Calculated properties

According to HSE06, Sr8Be2GeSi5B4O28 (space group P1, No. 1) has a computed VBM–CBM gap of 6.53 eV.
At the r2SCAN level, NiGe4As2 (space group Pnma, No. 62) shows a crystallographic density D_x of 6.03 g cm⁻³, an E_hull (compound itself excluded from the hull) of 199 meV per atom, an E_coh of 3.62 eV atom⁻¹ and an electronic density of states at the Fermi level N(E_F) of 0.28 per eV per atom.
According to r2SCAN+rVV10, BaBi2O4 (space group C2/c, No. 15) has a computed VBM–CBM gap of 3.15 eV.
According to r2SCAN, Sc3PS2 (space group Immm, No. 71) has a net spin moment of 0.00 μ_B/atom.
According to r2SCAN, the (110) surface plane of HfTiO4 (hafnium titanate) (space group P2/c, No. 13) has a surface energy per unit area of 1.40 J/m^2.
At the Boltzmann equation in r2SCAN level, ZnO (zinc(II) oxide) (space group P63mc, No. 186) shows a relative coherence contribution to the lattice thermal conductivity at 300 K (BTE, r2SCAN) of 0.84 %, a ratio of maximum to minimum directional lattice thermal conductivity at 300 K from the Boltzmann transport equation with the r2SCAN functional of 1.01, a lattice thermal conductivity along the least conductive direction at 300 K (r2SCAN) of 37.0 W/m-K, a ⟨Γ/ω⟩ (phonon BTE, r2SCAN, 300 K) of 0.74 % and a BTE-calculated mean phonon thermal conductivity κ_ph at 300 K using the r²SCAN functional of 37.30 W/m-K. In experiments on ZnO (wurtzite, P63mc), the thermal conductivity is 60 W/(m K) (300 K).
At the r2SCAN level, ZnGaGeN3 (space group P21, No. 4) shows a lattice contribution to the thermal conductivity at 300 K, maximized over direction (Boltzmann equation, r2SCAN functional) of 79.14 W/m-K.
At the r2SCAN+rVV10 level, the (0001) BaLaSn2O6 surface (space group R32, No. 155) (remark: perhaps lowered by a distortion) shows a surface energy per unit area of 0.51 J/m^2.
According to r2SCAN, the (010) Re2RuB6 surface (space group Cmcm, No. 63) has a work function Φ of 4.90 eV.
At the r2SCAN+rVV10 level, In2TeS4 (space group I4/m, No. 87) shows a shear modulus of elasticity of 18 GPa and a Young's modulus of elasticity of 45 GPa.
According to G0W0@r2SCAN, NaBaP (space group P-62m, No. 189) has a min. E_g^dir (G0W0, r2SCAN start) of 1.81 eV and an E_g,dir − E_g (G0W0 on r2SCAN) of 0.00 eV.
At the r2SCAN+rVV10 level, Nb2O3F3 (space group I213, No. 199) shows a formation energy per atom of -3.15 eV atom⁻¹.